Task: estimate the rev-vdW-DF2 result for CCO(ads) → CO(ads) + C(ads) on Rh(111).
Answer: C–C separation in the transition state of the bond undergoing scission 1.84 angstrom, absolute value of the transition-state imaginary frequency, frozen slab 453 cm⁻¹, Q_ads^TS (Bader, net) -0.43 e and change in forward activation energy on including zero-point energy -0.06 eV

Q: What does r²SCAN give for hydrogen interstitial defect in amorphous In-Ga-Zn oxide of metal composition In:Ga:Zn = 3:2:1 (defect charge -1, H bridging two In at 1.76 and 2.23 Å, H to nearest O 2.57 Å) (remark: a learned potential made the glass; this method's wavenumbers just missed their lab check)?
A: The highest hydrogen mode frequency, harmonic is 1658 cm⁻¹ and the Bader charge of the hydrogen atom is -0.39 e.